First-principles data

Formula; Space group; Method; Result
Ca3Mg2Ni7; R-3m, rhombohedral; r2SCAN meta-GGA; "11 component of the elastic stiffness tensor in Voigt notation 145 GPa; 12 component of the elastic stiffness tensor in Voigt notation 59.2 GPa; 13 component of the elastic stiffness tensor in Voigt notation 54.6 GPa; 33 component of the elastic stiffness tensor in Voigt notation 168 GPa; 44 component of the elastic stiffness tensor in Voigt notation 30.6 GPa; 14 component of the elastic stiffness tensor in Voigt notation 7.7 GPa"
Ni5Pd; Cmmm, orthorhombic; r2SCAN meta-GGA; "smallest nickel–nickel separation d_min 2.44 Å; Ni–Pd nearest-neighbor distance 2.52 Å"
Sr2Pd4CuAs3; P-4m2; r2SCAN meta-GGA; "L* (CIELAB colour) 75; a* value 1; CIELAB b* 5; CIELAB chroma 5"
SrWO4; P21/c; r2SCAN meta-GGA; 46 component of the elastic stiffness tensor in Voigt notation -6.5 GPa
Cs3NaHg2F9; P-3m1, trigonal; r2SCAN meta-GGA; formation energy -2.32 eV/atom
BaAg2Au2; I4/mmm, tetragonal; r2SCAN meta-GGA; B0 64 GPa
LaRhPtP; P4/nmm, tetragonal; r2SCAN meta-GGA; "Rh–P nearest-neighbor distance 2.38 Å; Pt–P nearest-neighbor distance 2.44 Å; La–Pt nearest-neighbor distance 3.02 Å"
K2AgCu3F12; Cm, monoclinic; r2SCAN meta-GGA; highest spin moment in any atom-centred sphere 1.08 μB